## Rh2SiY(11-24) (P63/mmc)
DFT (r2SCAN) results
WF: 3.94 eV

## AgGaMg2Se4 (I-42m)
strained cells' stresses (r²SCAN+rVV10) results
longitudinal modulus used as AMSET input: 78 GPa

## AgCsTe3 (C2/c)
phonons at Γ and the response to a field (r²SCAN+rVV10) results
zero-frequency dielectric constant ε(0) given to AMSET: 14.6
effective polar phonon energy: 9 meV

## Pd4Ti3(112) (I4/mmm)
DFT (r2SCAN) results
surface energy: 1.73 J m-2

## CuScSe2 (C2/m)
hybrid DFT (HSE06) results
calculated Eg (direct): 1.61 eV

## zircon-type LuO4V (I41/amd)
DFT (r2SCAN) results
density ρ: 6.29 g/cm^3
ΔE vs. competing phases: -196 meV atom⁻¹
cohesive energy per atom: 6.64 eV atom⁻¹
measured: density 6.23 g/cm³ (zircon type)

## hexagonal Al2CaO4(11-20)
DFT (r2SCAN) results
surface energy: 1.57 J m-2

## CaZn3Ti4O12 (Im-3)
r²SCAN+U results
total magnetic moment per atom: 0.00 μB/atom

## FeAl3 (P42/mnm), (221) surface, no spin
DFT (r2SCAN) results
remark: may be polar
surface energy: 2.01 J m-2

## Al2O2Y5 (Imma)
DFT (r2SCAN) results
ρ(300 K) for 8 nm × 8 nm wire (r2SCAN, SOC-corrected where applicable): 105.3 uOhm cm
Drude relaxation time at 300 K (r2SCAN, with any spin-orbit correction): 9.7 fs
electrical resistivity due to phonon scattering at 77 K in the Ziman approximation, using r2SCAN with any correction for spin-orbit interaction: 23.76 uOhm cm
ħω_p (r2SCAN, incl. any SOC correction): 2.01 eV
temperature coefficient of the phonon-limited resistivity at 300 K: 0.357 % per K
ρ_max/ρ_min over directions (r2SCAN, SOC-corrected where applicable): 2.23

## CdPSbSn (I212121)
DFT (r2SCAN) results
total magnetic moment per atom: 0.00 μB/atom

## O6VY3 (Cmc21)
DFT (r2SCAN) results
B0: 145 GPa

## AsBaF (P21/m)
r²SCAN+rVV10 results
atomic volume: 25.9 Å3/atom

## Au2BaO4 (I41/a), gap: HSE06, wavelength: 2000, pitch: 900, height: 1000
Meep, on r²SCAN with the gap of HSE06 results
zone efficiency of a planar lens at 2000 nm: 45 %

## ordered In0.75Al1.25O3 (Ia-3d)
hybrid DFT (HSE06) results
calculated energy gap: 4.26 eV

## tetragonal BaO4W
r²SCAN0 results
total magnetic moment per atom: 0.00 μB/atom